Relaxed structures from a DFT study of a Ga vacancy near the interface of pseudomorphic Al0.5Ga0.5N on GaN(0001)

They can include metastable forms and reference structures, such as a clean host or a free molecule. Learned potentials proposed many of the starting structures, and made any amorphous part.

A periodic cell (Al40Ga119N160, charge +2, net moment 1 μB), relaxed in r2SCAN:
319
Lattice="12.7344 0 0 0 11.0283 0 0 0 25.6158" pbc="T T T"
N 3.166 1.818 0.694
N 9.53 1.823 0.689
N 12.722 1.821 0.733
N 1.577 4.573 0.7
N 7.927 4.576 0.703
N 11.121 4.582 0.731
N 3.177 7.332 0.742
N 6.34 7.326 0.703
N 9.534 7.338 0.732
N 12.716 7.335 0.682
N 1.58 10.092 0.732
N 4.76 10.094 0.693
N 7.943 10.096 0.735
N 11.124 10.094 0.683
N 6.348 1.831 0.753
N 4.746 4.572 0.76
Ga 1.581 0.902 1.337
Ga 4.751 0.898 1.334
Ga 7.948 0.907 1.347
Ga 11.119 0.901 1.327
Ga 3.151 3.639 1.345
Ga 9.524 3.659 1.334
Ga 12.713 3.663 1.337
Ga 1.569 6.418 1.327
Ga 7.939 6.416 1.338
Ga 11.13 6.422 1.341
Ga 3.174 9.174 1.339
Ga 6.348 9.168 1.332
Ga 9.541 9.179 1.341
Ga 12.71 9.171 1.323
Ga 6.344 3.668 1.369
Ga 4.76 6.408 1.367
N 1.574 0.89 3.312
N 4.752 0.892 3.317
N 7.935 0.908 3.314
N 11.12 0.906 3.296
N 9.513 3.662 3.304
N 12.704 3.659 3.295
N 1.574 6.415 3.292
N 7.938 6.415 3.307
N 11.125 6.419 3.304
N 3.172 9.164 3.302
N 6.349 9.157 3.302
N 9.535 9.178 3.303
N 12.711 9.171 3.289
N 3.134 3.602 3.363
N 6.309 3.673 3.367
N 4.749 6.374 3.366
Ga 6.346 1.819 3.93
Ga 9.533 1.825 3.928
Ga 12.712 1.824 3.909
Ga 1.555 4.577 3.916
Ga 7.931 4.585 3.937
Ga 11.114 4.582 3.918
Ga 3.158 7.332 3.925
Ga 6.352 7.324 3.935
Ga 9.535 7.34 3.924
Ga 12.715 7.338 3.92
Ga 1.57 10.071 3.911
Ga 4.764 10.072 3.921
Ga 7.943 10.09 3.919
Ga 11.126 10.097 3.92
Ga 3.157 1.763 3.979
Ga 4.685 4.537 3.959
N 1.427 4.705 5.834
N 0.041 1.827 5.873
N 6.298 1.835 5.897
N 9.536 1.832 5.891
N 7.908 4.59 5.904
N 11.117 4.587 5.884
N 3.181 7.348 5.893
N 6.35 7.326 5.901
N 9.537 7.346 5.889
N 12.717 7.371 5.884
N 1.59 10.096 5.873
N 4.768 10.09 5.882
N 7.947 10.102 5.882
N 11.132 10.113 5.881
N 4.556 4.49 6.163
Ga 1.685 0.93 6.434
Ga 4.662 0.917 6.447
Ga 7.941 0.904 6.521
Ga 11.151 0.915 6.511
Ga 9.537 3.668 6.521
Ga 12.714 3.653 6.506
Ga 7.96 6.432 6.538
Ga 11.136 6.431 6.514
Ga 1.577 6.479 6.52
Ga 3.173 9.194 6.513
Ga 6.368 9.196 6.522
Ga 9.547 9.189 6.518
Ga 12.72 9.208 6.513
Ga 6.405 3.619 6.599
Ga 4.757 6.528 6.598
N 3.481 3.94 6.792
N 3.404 3.876 8.105
N 1.62 0.958 8.411
N 4.778 0.957 8.421
N 7.967 0.932 8.473
N 11.159 0.931 8.464
N 0.024 3.678 8.457
N 6.431 3.682 8.516
N 9.578 3.685 8.473
N 7.977 6.449 8.488
N 11.162 6.444 8.473
N 1.619 6.463 8.468
N 4.808 6.504 8.514
N 0.012 9.212 8.467
N 3.193 9.211 8.469
N 6.383 9.222 8.472
N 9.562 9.203 8.475
Ga 3.198 1.75 9.102
Ga 0.008 1.844 9.097
Ga 6.387 1.838 9.126
Ga 9.567 1.848 9.113
Ga 8.022 4.62 9.142
Ga 11.155 4.611 9.115
Ga 1.544 4.654 9.063
Ga 4.917 4.687 9.131
Ga 0.002 7.38 9.115
Ga 3.192 7.39 9.145
Ga 6.419 7.404 9.143
Ga 9.572 7.369 9.122
Ga 1.598 10.121 9.099
Ga 4.789 10.12 9.103
Ga 7.98 10.127 9.122
Ga 11.151 10.124 9.114
N 0.016 1.847 11.045
N 3.202 1.88 11.011
N 1.636 4.601 10.993
N 4.794 4.613 11.047
N 1.606 10.135 11.049
N 4.789 10.136 11.049
N 6.378 1.848 11.067
N 9.568 1.852 11.06
N 7.986 4.613 11.079
N 11.165 4.606 11.062
N 0.022 7.367 11.058
N 3.197 7.373 11.079
N 6.39 7.375 11.079
N 9.568 7.364 11.072
N 7.972 10.122 11.07
N 11.159 10.123 11.06
Ga 1.6 0.939 11.697
Ga 4.794 0.935 11.715
Ga 7.98 0.931 11.711
Ga 11.154 0.928 11.713
Ga 0.024 3.684 11.686
Ga 3.206 3.701 11.708
Ga 6.396 3.687 11.71
Ga 9.574 3.684 11.725
Ga 1.607 6.447 11.707
Ga 11.161 6.447 11.708
Ga 4.796 6.462 11.714
Ga 7.98 6.45 11.732
Ga 0.013 9.206 11.713
Ga 3.197 9.218 11.707
Ga 6.38 9.214 11.725
Ga 9.568 9.204 11.711
N 1.64 0.952 13.636
N 0.052 3.706 13.63
N 6.409 3.705 13.649
N 3.225 9.222 13.648
N 4.75 0.916 13.665
N 8.001 0.949 13.653
N 11.126 0.912 13.671
N 3.166 3.67 13.655
N 9.536 3.667 13.678
N 1.573 6.418 13.66
N 7.94 6.427 13.684
N 4.819 6.461 13.651
N 11.187 6.461 13.651
N 6.344 9.187 13.678
N 9.594 9.219 13.655
N 12.718 9.183 13.67
Ga 6.38 1.849 14.282
Al 9.564 1.847 14.269
Ga 0.014 1.851 14.274
Al 3.194 1.851 14.266
Al 1.604 4.604 14.264
Ga 4.79 4.607 14.282
Al 7.973 4.605 14.27
Ga 11.161 4.606 14.277
Al 0.012 7.361 14.262
Ga 3.194 7.363 14.277
Al 6.379 7.364 14.271
Ga 9.566 7.364 14.285
Ga 1.604 10.122 14.278
Al 4.784 10.121 14.269
Ga 7.972 10.121 14.284
Al 11.155 10.119 14.266
N 3.156 1.827 16.153
N 9.524 1.823 16.158
N 0.038 1.862 16.225
N 6.401 1.86 16.231
N 1.567 4.58 16.152
N 4.81 4.617 16.231
N 7.932 4.58 16.159
N 11.182 4.616 16.228
N 6.339 7.339 16.16
N 12.71 7.338 16.153
N 3.218 7.375 16.228
N 9.588 7.374 16.235
N 1.628 10.135 16.228
N 4.747 10.098 16.157
N 7.994 10.132 16.235
N 11.117 10.095 16.156
Al 1.602 0.928 16.804
Ga 4.771 0.92 16.813
Al 7.969 0.926 16.806
Ga 11.141 0.919 16.809
Al 0.011 3.683 16.804
Ga 3.181 3.676 16.813
Al 6.377 3.683 16.807
Ga 9.55 3.676 16.81
Ga 1.589 6.433 16.81
Al 4.785 6.441 16.806
Ga 7.956 6.433 16.812
Al 11.155 6.44 16.804
Al 3.193 9.199 16.804
Ga 6.363 9.191 16.813
Al 9.561 9.198 16.806
Ga 12.732 9.19 16.809
N 1.627 0.94 18.696
N 7.993 0.94 18.698
N 0.036 3.696 18.695
N 6.401 3.696 18.698
N 4.809 6.453 18.697
N 11.178 6.453 18.696
N 3.219 9.21 18.696
N 9.585 9.211 18.698
N 4.743 0.901 18.768
N 11.111 0.901 18.765
N 3.152 3.657 18.767
N 9.519 3.658 18.767
N 1.561 6.413 18.765
N 7.926 6.414 18.768
N 6.334 9.172 18.768
N 12.703 9.171 18.765
Ga 0.007 1.842 19.34
Al 3.178 1.835 19.341
Ga 6.374 1.843 19.342
Al 9.545 1.835 19.339
Al 1.587 4.591 19.34
Ga 4.783 4.599 19.342
Al 7.953 4.592 19.34
Ga 11.15 4.598 19.339
Al 6.361 7.348 19.34
Al 12.73 7.348 19.338
Ga 3.191 7.356 19.341
Ga 9.558 7.356 19.339
Ga 1.599 10.113 19.339
Al 4.77 10.106 19.34
Ga 7.966 10.114 19.341
Al 11.138 10.106 19.337
N 3.143 1.812 21.234
N 9.508 1.812 21.233
N 1.551 4.569 21.233
N 7.915 4.569 21.234
N 6.325 7.325 21.234
N 12.694 7.325 21.231
N 4.734 10.083 21.235
N 11.101 10.083 21.23
N 0.026 1.851 21.302
N 6.392 1.852 21.305
N 4.8 4.607 21.305
N 11.168 4.607 21.302
N 3.21 7.364 21.304
N 9.575 7.364 21.302
N 1.619 10.121 21.302
N 7.983 10.122 21.304
Al 1.59 0.915 21.869
Ga 4.761 0.908 21.871
Al 7.955 0.916 21.872
Ga 11.127 0.908 21.866
Ga 3.169 3.665 21.87
Al 6.363 3.673 21.874
Ga 9.534 3.666 21.869
Al 12.732 3.673 21.87
Ga 1.577 6.421 21.869
Al 4.773 6.428 21.873
Ga 7.943 6.421 21.871
Al 11.14 6.429 21.867
Al 3.182 9.186 21.871
Ga 6.352 9.177 21.87
Al 9.548 9.187 21.868
Ga 12.719 9.179 21.865
N 1.617 0.928 23.769
N 4.731 0.888 23.838
N 7.98 0.931 23.773
N 11.096 0.89 23.83
N 3.138 3.644 23.837
N 9.5 3.647 23.834
N 0.024 3.687 23.771
N 6.386 3.687 23.777
N 1.548 6.401 23.836
N 4.8 6.437 23.775
N 7.911 6.401 23.837
N 11.166 6.444 23.766
N 3.21 9.198 23.771
N 6.321 9.156 23.837
N 9.574 9.201 23.767
N 12.689 9.16 23.828
Al 3.169 1.824 24.398
Ga 6.359 1.832 24.399
Al 9.535 1.827 24.399
Ga 12.727 1.829 24.387
Al 1.578 4.58 24.403
Ga 4.764 4.584 24.401
Al 7.94 4.582 24.407
Ga 11.132 4.588 24.387
Ga 3.18 7.341 24.393
Al 6.35 7.335 24.407
Ga 9.543 7.344 24.388
Al 12.719 7.339 24.394
Ga 1.585 10.099 24.386
Al 4.763 10.095 24.401
Ga 7.952 10.101 24.39
Al 11.127 10.097 24.394

A periodic cell (Al40Ga119N160, charge +2, net moment 1 μB), relaxed in r2SCAN:
319
Lattice="12.7344 0 0 0 11.0283 0 0 0 25.6158" pbc="T T T"
N 9.531 1.845 0.688
N 3.166 1.861 0.711
N 12.727 1.853 0.749
N 1.559 4.612 0.688
N 7.922 4.6 0.699
N 11.117 4.608 0.733
N 6.332 7.354 0.704
N 9.525 7.364 0.73
N 12.711 7.37 0.689
N 1.581 10.133 0.748
N 4.754 10.126 0.708
N 7.938 10.115 0.737
N 11.123 10.121 0.687
N 6.347 1.849 0.756
N 4.744 4.599 0.757
N 3.167 7.36 0.753
Ga 7.95 0.926 1.345
Ga 11.121 0.928 1.33
Ga 3.131 3.699 1.336
Ga 9.518 3.681 1.328
Ga 12.711 3.698 1.341
Ga 1.556 6.444 1.33
Ga 7.93 6.44 1.335
Ga 11.121 6.453 1.336
Ga 6.342 9.193 1.341
Ga 9.539 9.204 1.342
Ga 12.712 9.208 1.332
Ga 1.589 0.942 1.364
Ga 4.748 0.932 1.353
Ga 6.341 3.687 1.364
Ga 4.756 6.433 1.366
Ga 3.17 9.204 1.353
N 7.947 0.92 3.309
N 11.134 0.939 3.299
N 3.082 3.728 3.346
N 9.505 3.684 3.296
N 12.693 3.704 3.313
N 7.924 6.439 3.304
N 1.547 6.457 3.307
N 11.113 6.458 3.296
N 3.167 9.197 3.32
N 6.336 9.186 3.315
N 9.539 9.206 3.304
N 12.725 9.228 3.3
N 4.736 0.95 3.352
N 1.611 0.965 3.359
N 6.308 3.683 3.355
N 4.739 6.399 3.362
Ga 6.368 1.831 3.937
Ga 9.538 1.847 3.926
Ga 12.718 1.863 3.92
Ga 4.691 4.555 3.948
Ga 7.923 4.606 3.931
Ga 11.087 4.623 3.91
Ga 6.334 7.343 3.941
Ga 3.149 7.358 3.925
Ga 9.518 7.367 3.921
Ga 12.69 7.394 3.917
Ga 1.585 10.138 3.934
Ga 4.753 10.117 3.936
Ga 7.941 10.105 3.927
Ga 11.126 10.132 3.929
Ga 3.18 1.924 3.953
Ga 1.494 4.654 3.992
N 6.408 1.801 5.896
N 9.562 1.842 5.886
N 0.041 1.92 5.88
N 7.917 4.589 5.893
N 11.107 4.627 5.868
N 3.124 7.302 5.886
N 6.289 7.278 5.905
N 9.511 7.36 5.882
N 12.702 7.396 5.873
N 4.75 10.11 5.899
N 7.941 10.078 5.889
N 11.148 10.141 5.889
N 1.624 10.197 5.9
N 3.326 2.155 6.078
N 4.559 4.31 6.078
Ga 0.034 3.794 6.438
Ga 1.504 6.354 6.44
Ga 8.002 0.88 6.531
Ga 11.166 0.954 6.52
Ga 9.547 3.676 6.521
Ga 7.935 6.427 6.532
Ga 11.11 6.463 6.508
Ga 0.009 9.232 6.519
Ga 3.159 9.178 6.532
Ga 6.351 9.153 6.527
Ga 9.555 9.194 6.522
Ga 4.869 0.888 6.567
Ga 1.591 1.01 6.565
Ga 6.42 3.593 6.568
Ga 4.681 6.393 6.568
N 3.562 3.45 6.682
N 3.346 3.576 8.109
N 0.038 3.676 8.405
N 1.606 6.403 8.405
N 1.616 0.918 8.483
N 4.83 0.877 8.49
N 7.992 0.897 8.481
N 11.173 0.919 8.466
N 6.422 3.639 8.493
N 9.579 3.665 8.469
N 4.778 6.409 8.487
N 7.97 6.419 8.479
N 11.15 6.431 8.46
N 0.021 9.186 8.466
N 3.192 9.169 8.476
N 6.382 9.164 8.473
N 9.569 9.183 8.474
Ga 1.591 4.596 9.024
Ga 0.014 1.843 9.105
Ga 3.233 1.77 9.075
Ga 6.416 1.803 9.149
Ga 9.579 1.828 9.119
Ga 4.853 4.58 9.078
Ga 8.007 4.59 9.13
Ga 11.163 4.597 9.094
Ga 0.006 7.345 9.09
Ga 3.179 7.333 9.108
Ga 6.388 7.337 9.124
Ga 9.562 7.348 9.118
Ga 1.603 10.092 9.121
Ga 4.796 10.063 9.13
Ga 7.977 10.087 9.124
Ga 11.159 10.106 9.112
N 0.016 1.833 11.048
N 3.211 1.843 11.008
N 1.643 4.567 10.97
N 4.781 4.567 11.015
N 11.168 4.583 11.045
N 0.024 7.338 11.038
N 6.388 1.819 11.081
N 9.572 1.829 11.063
N 7.982 4.586 11.068
N 3.19 7.336 11.05
N 6.38 7.337 11.064
N 9.563 7.34 11.066
N 1.606 10.102 11.063
N 4.789 10.094 11.067
N 7.969 10.092 11.072
N 11.162 10.101 11.058
Ga 1.61 0.916 11.686
Ga 4.792 0.904 11.711
Ga 7.986 0.902 11.716
Ga 11.16 0.908 11.714
Ga 0.028 3.669 11.678
Ga 3.204 3.66 11.703
Ga 6.389 3.663 11.701
Ga 9.575 3.664 11.716
Ga 1.606 6.412 11.689
Ga 4.785 6.417 11.689
Ga 7.974 6.423 11.722
Ga 11.161 6.424 11.695
Ga 0.013 9.177 11.709
Ga 3.195 9.177 11.706
Ga 6.38 9.174 11.724
Ga 9.569 9.181 11.707
N 1.64 0.933 13.631
N 0.052 3.692 13.624
N 6.406 3.689 13.642
N 1.571 6.398 13.648
N 4.815 6.437 13.634
N 11.186 6.444 13.64
N 3.224 9.196 13.647
N 4.75 0.894 13.665
N 8.003 0.929 13.657
N 11.127 0.895 13.67
N 3.163 3.65 13.653
N 9.535 3.652 13.671
N 7.938 6.408 13.676
N 6.345 9.163 13.678
N 9.594 9.202 13.652
N 12.716 9.162 13.666
Ga 0.016 1.836 14.268
Al 3.193 1.831 14.262
Ga 6.378 1.831 14.276
Al 9.565 1.832 14.267
Al 1.604 4.587 14.259
Ga 4.787 4.588 14.277
Al 7.971 4.588 14.263
Ga 11.16 4.59 14.271
Al 0.011 7.342 14.256
Ga 3.193 7.34 14.27
Al 6.374 7.342 14.263
Ga 9.564 7.346 14.278
Ga 1.603 10.104 14.271
Al 4.783 10.101 14.264
Ga 7.971 10.101 14.283
Al 11.155 10.102 14.263
N 1.565 4.571 16.149
N 12.709 7.328 16.148
N 3.155 1.817 16.151
N 9.524 1.815 16.157
N 0.037 1.854 16.222
N 6.4 1.851 16.229
N 4.808 4.607 16.227
N 7.93 4.57 16.154
N 11.18 4.608 16.225
N 6.335 7.327 16.154
N 3.216 7.364 16.224
N 9.586 7.364 16.231
N 1.626 10.125 16.225
N 4.745 10.087 16.154
N 7.992 10.121 16.235
N 11.116 10.086 16.155
Al 1.6 0.919 16.801
Ga 4.77 0.911 16.808
Al 7.967 0.918 16.803
Ga 11.141 0.911 16.806
Al 0.01 3.676 16.801
Ga 3.179 3.667 16.809
Al 6.375 3.675 16.803
Ga 9.548 3.668 16.806
Ga 1.588 6.424 16.807
Al 4.782 6.432 16.803
Ga 7.954 6.424 16.807
Al 11.153 6.432 16.8
Al 3.191 9.189 16.799
Ga 6.361 9.181 16.808
Al 9.56 9.189 16.803
Ga 12.731 9.181 16.805
N 1.625 0.939 18.694
N 7.991 0.94 18.697
N 0.034 3.696 18.694
N 6.399 3.696 18.696
N 4.807 6.452 18.696
N 11.176 6.453 18.694
N 3.216 9.21 18.694
N 9.584 9.21 18.697
N 4.74 0.9 18.767
N 11.11 0.902 18.765
N 3.149 3.658 18.766
N 9.517 3.659 18.765
N 1.558 6.414 18.765
N 7.923 6.415 18.765
N 6.331 9.171 18.767
N 12.701 9.172 18.764
Ga 0.006 1.843 19.338
Al 3.176 1.836 19.339
Ga 6.371 1.843 19.34
Al 9.543 1.836 19.337
Al 1.584 4.593 19.338
Ga 4.78 4.6 19.34
Al 7.95 4.593 19.337
Ga 11.148 4.6 19.337
Al 6.359 7.35 19.338
Ga 3.188 7.357 19.339
Ga 9.555 7.356 19.337
Al 12.727 7.35 19.336
Ga 1.598 10.114 19.338
Al 4.767 10.107 19.339
Ga 7.963 10.114 19.338
Al 11.136 10.107 19.336
N 3.14 1.822 21.235
N 9.506 1.821 21.233
N 1.548 4.579 21.235
N 7.912 4.577 21.234
N 6.321 7.335 21.235
N 12.691 7.337 21.232
N 4.731 10.093 21.236
N 11.1 10.093 21.231
N 0.024 1.86 21.303
N 6.388 1.86 21.305
N 4.797 4.617 21.305
N 11.164 4.617 21.302
N 3.206 7.375 21.305
N 9.572 7.373 21.302
N 1.616 10.133 21.304
N 7.979 10.131 21.304
Al 1.588 0.927 21.872
Ga 4.757 0.918 21.872
Al 7.953 0.926 21.871
Ga 11.126 0.919 21.866
Ga 3.165 3.675 21.87
Al 6.36 3.682 21.873
Ga 9.531 3.676 21.867
Al 12.728 3.683 21.869
Ga 1.574 6.434 21.867
Al 4.769 6.439 21.873
Ga 7.939 6.432 21.868
Al 11.137 6.441 21.867
Al 3.179 9.198 21.875
Ga 6.348 9.188 21.87
Al 9.545 9.198 21.867
Ga 12.718 9.191 21.866
N 4.726 0.908 23.843
N 7.977 0.947 23.774
N 11.097 0.91 23.834
N 1.617 0.95 23.776
N 0.019 3.704 23.77
N 3.132 3.665 23.839
N 6.382 3.702 23.777
N 9.497 3.665 23.834
N 1.543 6.424 23.835
N 7.905 6.42 23.836
N 4.793 6.457 23.777
N 11.163 6.463 23.768
N 3.206 9.218 23.78
N 6.315 9.176 23.84
N 9.572 9.22 23.767
N 12.689 9.182 23.834
Al 3.167 1.848 24.408
Ga 6.356 1.848 24.4
Al 9.533 1.844 24.398
Ga 12.727 1.849 24.394
Al 1.57 4.605 24.394
Ga 4.761 4.603 24.398
Al 7.935 4.6 24.404
Ga 11.128 4.607 24.386
Ga 3.174 7.362 24.398
Al 6.345 7.356 24.407
Ga 9.537 7.363 24.385
Al 12.715 7.363 24.397
Ga 1.583 10.124 24.396
Al 4.758 10.118 24.41
Ga 7.948 10.117 24.39
Al 11.125 10.117 24.397

A periodic cell (Al40Ga119N160, charge +2, net moment 1 μB), relaxed in r2SCAN:
319
Lattice="12.7344 0 0 0 11.0283 0 0 0 25.6158" pbc="T T T"
N 3.181 1.805 0.686
N 9.548 1.82 0.696
N 1.6 4.565 0.709
N 7.949 4.57 0.706
N 0.005 7.321 0.699
N 3.185 7.324 0.75
N 6.357 7.321 0.699
N 9.552 7.332 0.736
N 1.591 10.087 0.733
N 4.774 10.085 0.688
N 7.959 10.091 0.734
N 11.141 10.089 0.689
N 0.005 1.826 0.751
N 6.364 1.826 0.751
N 4.766 4.567 0.755
N 11.15 4.572 0.752
Ga 1.599 0.895 1.341
Ga 4.767 0.889 1.328
Ga 7.963 0.902 1.346
Ga 11.137 0.897 1.334
Ga 3.178 3.623 1.334
Ga 9.545 3.654 1.345
Ga 1.589 6.4 1.348
Ga 7.954 6.41 1.339
Ga 3.188 9.17 1.335
Ga 6.363 9.162 1.328
Ga 9.555 9.174 1.343
Ga 12.726 9.162 1.328
Ga 0.013 3.664 1.367
Ga 6.362 3.664 1.366
Ga 4.777 6.406 1.361
Ga 11.145 6.416 1.351
N 1.593 0.88 3.314
N 4.773 0.877 3.305
N 7.955 0.905 3.312
N 11.145 0.903 3.304
N 3.181 3.567 3.343
N 9.547 3.662 3.32
N 1.602 6.375 3.344
N 7.956 6.408 3.307
N 11.143 6.41 3.315
N 3.185 9.161 3.295
N 6.367 9.151 3.296
N 9.552 9.172 3.306
N 12.729 9.151 3.296
N 0.039 3.671 3.363
N 6.33 3.67 3.363
N 4.763 6.378 3.352
Ga 0.004 1.813 3.921
Ga 6.359 1.813 3.921
Ga 9.551 1.82 3.932
Ga 4.704 4.543 3.946
Ga 7.949 4.58 3.944
Ga 11.151 4.578 3.94
Ga 3.182 7.339 3.93
Ga 6.369 7.32 3.931
Ga 9.549 7.334 3.929
Ga 12.733 7.319 3.931
Ga 1.584 10.062 3.912
Ga 4.782 10.063 3.916
Ga 7.957 10.087 3.92
Ga 11.143 10.087 3.924
Ga 3.184 1.733 3.997
Ga 1.662 4.544 3.953
N 0.067 1.831 5.881
N 6.297 1.831 5.881
N 9.55 1.83 5.892
N 7.893 4.575 5.908
N 11.205 4.574 5.907
N 0.015 7.32 5.894
N 6.35 7.321 5.894
N 9.549 7.332 5.893
N 3.182 7.381 5.888
N 1.589 10.087 5.87
N 4.775 10.088 5.872
N 7.952 10.101 5.881
N 11.147 10.101 5.883
N 1.938 4.547 6.077
N 4.425 4.548 6.076
Ga 1.694 0.909 6.441
Ga 4.668 0.912 6.439
Ga 7.94 0.91 6.518
Ga 11.159 0.91 6.518
Ga 9.549 3.666 6.525
Ga 7.954 6.424 6.536
Ga 11.145 6.423 6.536
Ga 3.182 9.211 6.52
Ga 6.368 9.19 6.522
Ga 9.549 9.184 6.521
Ga 12.731 9.189 6.522
Ga 0.051 3.625 6.567
Ga 6.311 3.625 6.566
Ga 1.623 6.511 6.566
Ga 4.742 6.511 6.566
N 3.182 4.112 6.682
N 3.182 3.864 8.109
N 1.605 0.959 8.407
N 4.758 0.96 8.404
N 7.951 0.94 8.466
N 11.147 0.94 8.464
N 0.006 3.696 8.484
N 6.357 3.697 8.484
N 9.549 3.694 8.47
N 1.59 6.497 8.488
N 4.774 6.497 8.491
N 7.955 6.452 8.482
N 11.143 6.452 8.484
N 0 9.22 8.469
N 3.182 9.223 8.468
N 6.364 9.221 8.469
N 9.549 9.207 8.474
Ga 3.183 1.844 9.024
Ga 0 1.848 9.105
Ga 6.361 1.848 9.104
Ga 9.55 1.854 9.11
Ga 7.968 4.619 9.12
Ga 11.13 4.617 9.123
Ga 1.557 4.669 9.073
Ga 4.807 4.668 9.076
Ga 3.181 7.405 9.147
Ga 6.386 7.395 9.13
Ga 9.548 7.372 9.124
Ga 12.715 7.395 9.13
Ga 1.59 10.137 9.101
Ga 4.773 10.139 9.098
Ga 7.961 10.13 9.117
Ga 11.137 10.131 9.114
N -0.001 1.855 11.048
N 3.184 1.898 10.971
N 6.36 1.855 11.048
N 1.608 4.617 11.008
N 4.755 4.614 11.014
N 1.59 10.142 11.049
N 4.773 10.145 11.044
N 9.551 1.857 11.056
N 7.957 4.615 11.061
N 11.141 4.612 11.066
N 0 7.377 11.068
N 3.179 7.382 11.078
N 6.368 7.378 11.068
N 9.547 7.369 11.071
N 7.955 10.127 11.065
N 11.143 10.13 11.059
Ga 7.959 0.938 11.701
Ga 11.139 0.936 11.712
Ga 1.597 0.953 11.68
Ga 4.766 0.951 11.691
Ga 0.004 3.695 11.687
Ga 3.18 3.704 11.703
Ga 6.362 3.695 11.687
Ga 9.547 3.69 11.717
Ga 1.589 6.456 11.71
Ga 4.775 6.458 11.7
Ga 7.957 6.452 11.722
Ga 11.14 6.454 11.711
Ga 3.183 9.227 11.704
Ga 6.362 9.218 11.716
Ga 9.55 9.21 11.708
Ga 12.732 9.217 11.716
N 4.735 0.923 13.65
N 1.63 0.959 13.626
N 7.987 0.954 13.646
N 0.036 3.711 13.632
N 6.391 3.711 13.632
N 4.805 6.462 13.641
N 3.214 9.227 13.646
N 11.113 0.917 13.669
N 3.151 3.674 13.653
N 9.518 3.672 13.672
N 1.56 6.425 13.664
N 7.926 6.43 13.676
N 11.173 6.466 13.653
N 6.331 9.19 13.671
N 9.581 9.224 13.652
N 12.706 9.19 13.672
Ga 0.004 1.855 14.268
Al 3.182 1.855 14.26
Ga 6.364 1.855 14.269
Al 9.55 1.851 14.264
Al 1.591 4.609 14.261
Ga 4.776 4.61 14.276
Al 7.956 4.608 14.261
Ga 11.145 4.609 14.274
Al 0 7.367 14.263
Ga 3.184 7.368 14.273
Al 6.365 7.367 14.263
Ga 9.551 7.367 14.281
Ga 1.594 10.13 14.273
Al 4.772 10.128 14.26
Ga 7.959 10.125 14.278
Al 11.142 10.124 14.265
N 3.149 1.829 16.149
N 9.517 1.826 16.154
N 0.031 1.863 16.223
N 6.394 1.863 16.223
N 1.559 4.583 16.151
N 4.803 4.619 16.227
N 7.923 4.582 16.153
N 11.173 4.618 16.228
N 6.331 7.341 16.154
N 12.702 7.341 16.154
N 3.212 7.378 16.226
N 9.579 7.376 16.233
N 1.621 10.138 16.226
N 4.741 10.102 16.151
N 7.987 10.134 16.231
N 11.109 10.098 16.156
Al 1.596 0.93 16.802
Ga 4.766 0.923 16.807
Al 7.962 0.929 16.801
Ga 11.134 0.922 16.806
Al 0.004 3.685 16.802
Ga 3.174 3.679 16.809
Al 6.37 3.685 16.802
Ga 9.541 3.678 16.806
Ga 1.583 6.436 16.807
Al 4.778 6.443 16.802
Ga 7.948 6.435 16.807
Al 11.147 6.442 16.802
Al 3.187 9.202 16.799
Ga 6.357 9.193 16.807
Al 9.554 9.2 16.804
Ga 12.726 9.193 16.807
N 1.626 0.94 18.695
N 7.992 0.941 18.695
N 0.034 3.696 18.695
N 6.4 3.697 18.695
N 4.808 6.453 18.695
N 11.177 6.453 18.696
N 3.217 9.21 18.694
N 9.584 9.211 18.697
N 4.742 0.901 18.765
N 11.11 0.902 18.765
N 3.151 3.657 18.766
N 9.518 3.658 18.765
N 1.559 6.414 18.765
N 7.925 6.414 18.766
N 6.333 9.171 18.765
N 12.702 9.171 18.765
Ga 0.006 1.843 19.339
Al 3.178 1.835 19.338
Ga 6.374 1.843 19.339
Al 9.545 1.835 19.337
Al 1.586 4.591 19.338
Ga 4.782 4.599 19.339
Al 7.953 4.591 19.338
Ga 11.149 4.599 19.339
Al 6.361 7.348 19.337
Al 12.729 7.348 19.337
Ga 3.19 7.356 19.338
Ga 9.557 7.355 19.338
Ga 1.599 10.113 19.337
Al 4.769 10.105 19.337
Ga 7.965 10.114 19.337
Al 11.138 10.106 19.337
N 3.147 1.81 21.234
N 9.514 1.811 21.234
N 1.556 4.567 21.234
N 7.922 4.566 21.234
N 6.33 7.323 21.233
N 12.699 7.323 21.233
N 4.739 10.081 21.233
N 11.107 10.082 21.233
N 0.031 1.85 21.303
N 6.398 1.85 21.304
N 4.806 4.605 21.305
N 11.173 4.605 21.305
N 3.214 7.361 21.304
N 9.581 7.362 21.304
N 1.622 10.119 21.303
N 7.989 10.121 21.303
Al 1.594 0.913 21.869
Ga 4.767 0.906 21.866
Al 7.962 0.914 21.871
Ga 11.133 0.907 21.869
Al 0.004 3.671 21.873
Ga 3.174 3.663 21.869
Al 6.37 3.671 21.872
Ga 9.541 3.664 21.871
Ga 1.583 6.419 21.87
Al 4.778 6.426 21.872
Ga 7.949 6.419 21.87
Al 11.146 6.426 21.872
Al 3.187 9.183 21.87
Ga 6.358 9.176 21.867
Al 9.554 9.184 21.868
Ga 12.724 9.176 21.867
N 1.624 0.925 23.771
N 4.743 0.884 23.834
N 7.993 0.928 23.773
N 11.109 0.887 23.837
N 3.149 3.64 23.838
N 9.516 3.644 23.84
N 0.037 3.683 23.776
N 6.4 3.684 23.777
N 1.559 6.395 23.839
N 4.809 6.435 23.776
N 7.923 6.397 23.838
N 11.179 6.437 23.775
N 3.219 9.192 23.772
N 6.333 9.152 23.834
N 9.586 9.197 23.769
N 12.699 9.152 23.834
Ga 0.004 1.828 24.396
Al 3.181 1.817 24.393
Ga 6.371 1.828 24.396
Al 9.548 1.823 24.404
Al 1.591 4.576 24.407
Ga 4.777 4.58 24.397
Al 7.954 4.577 24.408
Ga 11.148 4.582 24.399
Al -0.001 7.332 24.404
Ga 3.187 7.336 24.396
Al 6.362 7.332 24.404
Ga 9.555 7.34 24.39
Ga 1.594 10.095 24.386
Al 4.774 10.09 24.396
Ga 7.963 10.097 24.388
Al 11.139 10.093 24.398
